Calculated properties

According to PBEsol, B3-type GaN with B at 2.08% cation-site occupancy (σ = 0, single SQS configuration, Ga47BN48) (remark: the same calculation in HSE06 missed its lab check) has a calculated band gap (counting any defect levels) of 1.8 eV. At the HSE06 on r2SCAN+rVV10 geometries level, Ga-doped wurtzite Al0.75Sc0.25N with Ga on 16.7% of cation sites ((0001) thin film, in-plane biaxial strain +2%, one Al28Sc12Ga8N48 quasirandom supercell, homogeneous ferroelectric switching along the path through the planar h-BN-like configuration) shows a calculated band gap (at the transition state) of 3.0 eV. According to HSE06 on r2SCAN+rVV10 geometries, Al0.75Sc0.25N with 16.7% cation-site In doping in the layered-hexagonal (h-BN-type) phase, layers held planar (σ = 0, single SQS configuration, Al28Sc12In8N48) (remark: this method missed its lab check) has a calculated band gap (counting any defect levels) of 3.1 eV. At the HSE06 on r2SCAN+rVV10 geometries level, wurtzite-structure AlN containing 12.5 at.% calcium and 12.5 at.% hafnium relative to total cations (stress-free, one Al36Ca6Hf6N48 SQS, most favourable unconstrained ferroelectric reversal path identified in a cell of 48 f.u.) shows a calculated band gap (at the transition state) of 3.4 eV. At the HSE06 on r2SCAN+rVV10 geometries level, ZrO2 in the tetragonal P42/nmc structure with Nd replacing 6.25% of the cations, charge-balanced by vacancies on 1.56% of the O sites (polar-phase (001) in-plane lattice, ε∥ = +2%, this phase in its lowest-energy epitaxial orientation, single quasirandom Zr30Nd2O63 supercell) (remark: not checked against measurements; the tetragonal cell is distorted, and is tetragonal only on average; 4f levels left out) shows a calculated band gap (counting any defect levels) of 5.4 eV. At the LDA level, polar orthorhombic (Pca21) Hf0.5Zr0.5O2 with Ga on 6.25% of the cation sites and compensating vacancies on 1.56% of the O sites ((111) film at 0% biaxial strain, one quasi-random Hf15Zr15Ga2O63 cell) (remark: not checked against measurements) shows a calculated band gap (counting any defect levels) of 3.6 eV. At the LDA level, a stack of MoSe2, WSe2 and WSe2 (bottom to top) in AbA BaB CbC stacking (bottom-up stacking notation, uppercase anions, strained into a commensurate 1×1 cell) (remark: not checked against measurements) shows a calculated band gap of 1.0 eV. According to HSE06 on r2SCAN+rVV10 geometries, a (001) superlattice of rutile TiO2 and GeO2 (1 and 3 cation planes in turn, stress-free, space group Cmmm) (remark: not checked against measurements) has a calculated band gap of 3.5 eV. At the r2SCAN level, tetragonal (P42/nmc) ZrO2 co-doped with 12.5 at.% Y and 12.5 at.% Nb (cation basis) (σ = 0, single SQS configuration, Zr24Y4Nb4O64) (remark: not checked against measurements) shows a calculated band gap (counting any defect levels) of 3.8 eV. At the HSE06 on r2SCAN+rVV10 geometries level, an antiparallel bilayer of HfSe2 in AbC AcB stacking (at +2% biaxial strain, sites lettered from the bottom, anions in capitals) (remark: not checked against measurements) shows a calculated band gap of 1.5 eV. At the HSE06 on r2SCAN+rVV10 geometries level, wurtzite-structure GaN containing 33.3 at.% magnesium and 16.7 at.% niobium relative to total cations (stress-free, one Ga24Mg16Nb8N48 SQS, most favourable unconstrained ferroelectric reversal path identified in a cell of 48 f.u.) shows a calculated band gap (at the transition state) of 2.5 eV. According to HSE06 on r2SCAN+rVV10 geometries, anatase TiO2 co-doped with 1 Sc substituting for Ti and 1 interstitial H per 16 formula units (most stable of the arrangements considered, mechanically free, symmetry Pm) (remark: not checked against measurements) has a calculated band gap of 3.7 eV. At the PBEsol level, zinc blende Al0.67Sc0.33N with Ga on 16.7% of the cation sites (stress-free, one quasi-random Al24Sc16Ga8N48 cell) (remark: the same calculation in HSE06 missed its lab check) shows a calculated band gap (counting any defect levels) of 2.9 eV. According to LDA, tetragonal (P42/nmc) ZrO2 co-doped with 6.25 at.% Al and 6.25 at.% V (cation basis) (σ = 0, single SQS configuration, Zr28Al2V2O64) (remark: not checked against measurements; the tetragonal cell is distorted, and is tetragonal only on average) has a calculated band gap (counting any defect levels) of 2.5 eV. At the LDA level, Pca2₁ Hf0.5Zr0.5O2 with 6.25% Y on cation sites, compensated by vacancies on 1.56% of O sites ((111) film, εxx = εyy = +2%, single SQS cell (Hf15Zr15Y2O63)) (remark: not checked against measurements) shows a calculated band gap (counting any defect levels) of 3.4 eV. At the HSE06 on r2SCAN+rVV10 geometries level, Pca2₁ ZrO2 with 3.12% Cd on cation sites, compensated by vacancies on 1.56% of O sites (stress-free, one Zr31CdO63 SQS, most favourable unconstrained ferroelectric reversal path identified in a cell of 32 f.u.) shows a calculated band gap (at the transition state) of 5.2 eV. According to PBEsol, oxygen-deficient antipolar Pbca Hf0.5Zr0.5O2 with cation fractions of 3.12% Ga and 3.12% Sc compensated by vacancies at 1.56% of the oxygen positions (σ = 0, single SQS configuration, Hf15Zr15GaScO63) (remark: not checked against measurements) has a calculated band gap (counting any defect levels) of 3.7 eV. According to HSE06, polar orthorhombic (Pca21) Hf0.5Zr0.5O2 with Sr on 3.12% of the cation sites and compensating vacancies on 1.56% of the O sites (stress-free, one quasi-random Zr16Hf15SrO63 cell) (remark: not checked against measurements) has a calculated band gap (counting any defect levels) of 5.2 eV. At the PBEsol level, Hf0.5Zr0.5O2 in the tetragonal P42/nmc structure with Ba replacing 3.12% of the cations, charge-balanced by vacancies on 1.56% of the O sites (polar-phase (111) in-plane lattice, ε∥ = -2%, this phase in its lowest-energy epitaxial orientation, single quasirandom Zr16Hf15BaO63 supercell) (remark: not checked against measurements; the tetragonal cell is distorted, and is tetragonal only on average) shows a calculated band gap (counting any defect levels) of 3.9 eV. At the HSE06 on r2SCAN+rVV10 geometries level, Ruddlesden-Popper Ba3Hf2O7 ((001) film at 0% biaxial strain, space group I4/mmm) (remark: not checked against measurements) shows a calculated band gap of 5.2 eV. According to PBEsol, rock-salt AlN co-doped with 8.33 at.% Ca and 8.33 at.% Ti (cation basis) (σ = 0, single SQS configuration, Al40Ca4Ti4N48) (remark: the same calculation in HSE06 missed its lab check) has a calculated band gap (counting any defect levels) of 1.3 eV. According to LDA, tetragonal (P42/nmc) HfO2 with Sm on 12.5% of the cation sites and compensating vacancies on 3.12% of the O sites (stress-free, one quasi-random Hf28Sm4O62 cell) (remark: not checked against measurements; the tetragonal cell is distorted, and is tetragonal only on average; nearer to cubic than to tetragonal; 4f levels left out) has a calculated band gap (counting any defect levels) of 4.2 eV. At the HSE06 on r2SCAN+rVV10 geometries level, 6L-MoS2 in the AbA–BcB–CaC–AbA–BcB–CaC stacking configuration (registry given bottom first, anions in caps) (remark: not checked against measurements) shows a calculated band gap of 1.4 eV. At the r2SCAN+rVV10 level, Gd-doped wurtzite AlN with Gd on 8.33% of cation sites ((0001) film, εxx = εyy = -1%, single SQS cell (Al44Gd4N48)) (remark: the same calculation in HSE06 missed its lab check; 4f levels left out) shows a calculated band gap (counting any defect levels) of 4.1 eV.